Computed values

Task: estimate the HSE06 result for a (110) slab of AgPdSrBa in F4̄3m, No. 216 (t_film = 8.1 Å).
Answer: density of states N(E) averaged over approximately E_F ± 0.2 eV 0.519 states/eV per atom

Task: estimate the LDA result for SnY₂C in P6₃/mmc, No. 194.
Answer: density of states N(E) averaged over approximately E_F ± 0.2 eV 0.380 states/eV per atom

Q: What does LDA give for a (100) slab of Cu₂CoZr in I4/mmm, No. 139 (t_film = 5.4 Å)?
A: The density of states N(E) averaged over approximately E_F ± 0.2 eV is 1.103 states/eV per atom, the spin polarization ratio near the Fermi energy is -53.05 % and the largest local spin magnetic moment μ_spin is 0.953 μB.

Q: What does HSE06 give for the (100) surface of Ir3CuZn4 in I4/mmm (8.4 Å film)?
A: The density of states N(E) averaged over approximately E_F ± 0.2 eV is 0.330 states/eV per atom.

Task: estimate the LDA result for the (110) surface of CrTaC2 in P4/mmm (4.3 Å film).
Answer: density of states N(E) averaged over approximately E_F ± 0.2 eV 0.704 states/eV per atom

Task: estimate the HISS result for Al₄CuIr₅ in P4/mmm, No. 123.
Answer: density of states N(E) averaged over approximately E_F ± 0.2 eV 0.159 states/eV per atom

Task: estimate the TASK result for a (101̄0) slab of Cu₃Ir in P6₃/mmc, No. 194 (t_film = 13.4 Å).
Answer: density of states N(E) averaged over approximately E_F ± 0.2 eV 0.868 states/eV per atom

Task: estimate the HSE06 result for a (112̄0) slab of AuPd₂V in R3m, No. 160 (t_film = 6.9 Å).
Answer: density of states N(E) averaged over approximately E_F ± 0.2 eV 0.407 states/eV per atom

Task: estimate the r2SCAN-L result for a (001) slab of Rh₂Cr in Cmcm, No. 63 (t_film = 10.5 Å).
Answer: density of states N(E) averaged over approximately E_F ± 0.2 eV 1.260 states/eV per atom

Q: What does r2SCAN give for a (001) slab of GaScMg in Pnma, No. 62 (t_film = 16.6 Å)?
A: The density of states N(E) averaged over approximately E_F ± 0.2 eV is 0.645 states/eV per atom.

Task: estimate the HISS result for a (110) slab of InZnScMg in F4̄3m, No. 216 (t_film = 12.0 Å) (remark: doubtful).
Answer: density of states N(E) averaged over approximately E_F ± 0.2 eV 0.352 states/eV per atom

Task: estimate the r2SCAN result for a (010) slab of Al₅Zn₂Sr in Immm, No. 71 (t_film = 18.3 Å).
Answer: density of states N(E) averaged over approximately E_F ± 0.2 eV 0.332 states/eV per atom

Task: estimate the PBEsol result for a (112̄0) slab of Au₃BaSi in R3m, No. 160 (t_film = 10.1 Å) (remark: doubtful: the cells may differ in a second way, such as a distortion that only some of them made, so their differences needn't come from the stated change).
Answer: density of states N(E) averaged over approximately E_F ± 0.2 eV 0.515 states/eV per atom

Task: estimate the HSE06 result for a (101̄0) slab of Ir₃RuLa₂ in P6₃/mmc, No. 194 (t_film = 14.1 Å).
Answer: density of states N(E) averaged over approximately E_F ± 0.2 eV 0.555 states/eV per atom

Task: estimate the r2SCAN result for V₅Se₂S₂ in C2/m, No. 12.
Answer: density of states N(E) averaged over approximately E_F ± 0.2 eV 0.645 states/eV per atom

Task: estimate the PBEsol result for the (10-11) surface of W6Ag in R-3 (7.8 Å film).
Answer: density of states N(E) averaged over approximately E_F ± 0.2 eV 0.878 states/eV per atom